| Crystal | Symmetry | System | Theory | Remark | Result |
|---|---|---|---|---|---|
| ordered Mg0.5Hg0.5Se | P3m1 | selenium antisite on the mercury site | hybrid DFT (HSE06) | further charges may be stable | (+2/+1) level relative to the valence band maximum 0.38 eV; (+2/+1) level's depth below the conduction band minimum 0.77 eV; (+1/0) level relative to the valence band maximum 0.45 eV; (+1/0) level's depth below the conduction band minimum 0.69 eV |
| K4Na2O15Si6 | C2/c | (10-1) face, top layer Na, then O, from the bulk band edges | hybrid DFT (HSE06) | - | electron affinity (EA) -0.9 eV |
| STeV | R-3m | - | r²SCAN+rVV10 | - | density of states at the Fermi level with spin-orbit coupling 0.33 per eV per atom |
| SbSe2 | C2/m | substitutional bromine on the selenium site, site 4i at 0.35 0 0.4 | hybrid DFT (HSE06) | further charges may be stable | (+1/−1) level relative to the valence band maximum 1.16 eV; (+1/−1) level's depth below the conduction band minimum 0.05 eV |